formula, space group, case, functional, remark, result
Al2 Co3 Ga1 Mn3 Ta3, Imm2, -, DFT-HSE06, doubtful: it includes the strain energy of another functional's geometry, ΔE_f 0.0 eV atom⁻¹
strontium orthostannate, P4₂/ncm, "substitutional Cd impurity at the Sr site (CdSr), 1-in-8 replacement", DFT-HSE06, -, energy of substitution 4.2 eV
SnSi5, P3m1, "Ge substituting for Si (site 5 of 10), 1 in 30", DFT-PBEsol, -, DOS within ~0.4 eV of E_F 0.111 states/eV per atom
Al1 Ba3 Fe2 O9, P3̄m1, "substitutional Ca impurity at the Ba site (CaBa) (site 2 of 2), 1-in-9 replacement", DFT-r2SCAN, -, lattice parameter a 5.517 Å; cell length c 6.765 Å; average bond length at the dopant site (12 nearest neighbors) 2.688 Å; relative change in mean atomic volume -0.789 %
Bi2 Mg1, C2/m, "neutral Bi vacancy defect (VBi) (12-fold site), 36-atom cell, Bi-rich growth conditions", rev-vdW-DF2, doubtful: it includes the strain energy of another functional's geometry, energy of formation 0.5 eV
Ce1 Sb1 Sc1, I4/mmm, -, DFT-r2SCAN, doubtful: it includes the strain energy of another functional's geometry, ΔE_f -0.9 eV atom⁻¹
Co2 Fe3 Ni6 Pt1, Pmm2, "neutral Fe antisite on the Pt site (FePt), supercell size: 48 atoms", DFT-PBEsol, -, DOS within ~0.4 eV of E_F 0.828 states/eV per atom; spin polarisation of the electronic states near the Fermi level -47.50 %; total magnetic moment per cell 64.67 μB; largest on-site spin moment 2.832 μB
Ba1 Ir1 P1, Cmce, -, OFR2, doubtful: it includes the strain energy of another functional's geometry, ΔE_f -1.0 eV atom⁻¹
Bi2 Ge3 O9, P6₃/m, "substitutional Mn impurity at the Bi site (MnBi), 1-in-4 replacement", r²SCAN+rVV10, -, energy of substitution -0.1 eV
Ga3 S1 Se1 Te1, -, sheet, r²SCAN+D4, doubtful, electron affinity χ 3.5 eV
Ge1 Hf1 Ru2, Fm3̄m, -, r²SCAN+SOC, doubtful, DOS within ~0.2 eV of E_F 0.082 states/eV per atom
Co1 Mo1 Ru2, P6̄m2, "(112̄0)-oriented surface, film thickness 8.1 Å", PET-OMat-S (machine-learned potential), -, specific surface energy 2.6 J/m^2
B1 Mg2 N3 Zn1, P6₃/mmc, -, DFT-PBEsol, -, incompressibility 116 GPa
Cs4Al4AsTe7, P1, middle pair, DFT-HSE06, -, calculated largest energy gap near the Fermi level 1.321 eV; calculated HOMO-LUMO gap 1.004 eV; total magnetic moment per cell 2 μB; largest on-site spin moment 0.423 μB; pair interaction energy (negative = attractive) 0.086 eV
ordered Mg₀.₅Cd₀.₅Te, R3m, "(112̄0)-oriented surface, film thickness 6.9 Å", DFT-HSE06, -, calculated minimum direct energy gap 2.707 eV
Ni2 Te1 Y2, P6̄m2, "(112̄0)-oriented surface, film thickness 8.0 Å", DFT-PBEsol, -, calculated band gap 0.0 eV
Sr2Bi2O2S3, C2/m, "(010) surface, 7.9 Å film", DFT-PBEsol, -, electron affinity χ 2.8 eV
NpOSe, P4/nmm, "neutral Np vacancy, 24-atom cell", PBEsol+U+D3(BJ), doubtful, DOS within ~0.4 eV of E_F 0.548 states/eV per atom; spin polarisation of the electronic states near the Fermi level 11.25 %
Ag2 Al1 Co3, C2/m, "(100)-oriented surface, film thickness 8.1 Å", DFT-r2SCAN, doubtful: it includes the strain energy of another functional's geometry, specific surface energy 1.6 J/m^2
Ga1 In2 N3, R3, "neutral Ga vacancy defect (VGa) (site 2 of 2), 24-atom supercell, referenced to the pure elements", DFT-PBEsol, -, energy of formation 7.3 eV
Al3 As1 Ga3 N5, P3m1, "neutral Al vacancy defect (VAl) (site 3 of 3), 48-atom supercell, referenced to the pure elements", SevenNet-0 (machine-learned potential), -, energy of formation -0.3 eV
In1 Pt2 Sn3 Sr2, Cm, -, PET-MAD-S 1.6 (machine-learned potential), -, volume per atom 25 Å^3/atom
As2 Ir1 La1, -, "(11-20) film, ~10 Å thick, indexed on the ordered crystal's axes, outermost La replaced by Ce", PBEsol+SOC, -, calculated band gap 0.0 eV
Al5 Ru6 Ta1, C2/m, "substitutional Au impurity at the Ru site (AuRu) (next to 7 Al, 6 Ru and 1 Ta), 1-in-18 replacement", optB86b-vdW, doubtful: it includes the strain energy of another functional's geometry, energy of substitution 0.0 eV
Ca1 Mn2 Sb2, P3̄m1, "(112̄0)-oriented surface, film thickness 4.2 Å", DFT-PBEsol, not the ground state, vacuum work function 4.0 eV
Al5 Sc2 Zr1, I4/mmm, -, DFT-r2SCAN, -, volume per atom 18 Å^3/atom
Al3 Co1 Cu1 Ni1, P4mm, -, SOGGA, -, DOS within ~0.2 eV of E_F 0.327 states/eV per atom; spin polarisation of the electronic states near the Fermi level 17.27 %; largest on-site spin moment 0.390 μB
stannite BeCu₂SnS₄, -, "substitutional As impurity at the S site (AsS), 1-in-16 replacement", DFT-HSE06, -, calculated largest energy gap near the Fermi level 0.518 eV; calculated HOMO-LUMO gap 0.000 eV
Ni1 Pd2, I4/mmm, "neutral Pd vacancy defect (VPd), supercell size: 27 atoms", DFT-PBEsol, -, DOS within ~0.4 eV of E_F 1.497 states/eV per atom; spin polarisation of the electronic states near the Fermi level -46.77 %; total magnetic moment per cell 11.93 μB; largest on-site spin moment 0.883 μB
ordered Hf₁.₅Zr₀.₅Rh, P4/mmm, "(110)-oriented surface, film thickness 9.2 Å", DFT-PBEsol, -, DOS within ~0.2 eV of E_F 0.783 states/eV per atom
As1 Ga1 In6 P2 Sb4, Cm, -, DFT (LDA), -, calculated band gap 0.0 eV
Nb4 Rh1, R3̄m, "(101̄1)-oriented surface, film thickness 11.4 Å", DFT-PBEsol, -, specific surface energy 2.9 J/m^2